Calculated properties

compound  case  theory  remark  ¹¹⁵In NQCC (C_Q) [MHz]
amorphous indium zinc oxide with an atomic In:Zn ratio of 5:1  In atom (bonded to 5 O at 2.08 to 2.42 Å), quenched, defect-free, sample ID 3  HSE06 on r2SCAN geometries  such values missed their lab check, which had only other elements; a learned potential made the glass  -141